DFT results

compound, space group, method, compression modulus [GPa]
CaRhCu, "Imma, no. 74", r²SCAN, 106